Within PBEsol on HSE06 geometries, As_Ga in hexagonal GaN (charge +1, spin 1/2, about C3v symmetry, nucleus: Ga with 4 N at 1.93 to 1.94 Å, 1.93 Å from the atom with the most spin, mean of 3 alike) (remark: this charge is never the stable one) is found to have a ⁶⁹Ga quadrupolar coupling constant CQ of -5.58 MHz and a Voronoi spin population of the atom of 0.003 electrons.